DFT results

compound  system  method  N height above the topmost atoms of the clean surface [angstrom]  shortest N–Al distance [angstrom]  shortest N–Ru distance [angstrom]  QTAIM charge of N [e]
the transition state for diffusion of N into the Al/Ru-terminated RuAl(110) surface  1.3 N atoms/nm², between its most stable site on the surface and that up to 2.15 Å deep  rev-vdW-DF2  0.08  1.82  1.86  -1.31